First-principles data

Q: What does DFT (r2SCAN) give for CaLa4Zn in P4/mmm?
A: The shortest La–Zn bond length is 3.25 angstrom, the La–La nearest-neighbor distance is 3.64 angstrom and the Ca–Ca nearest-neighbor distance is 3.81 angstrom.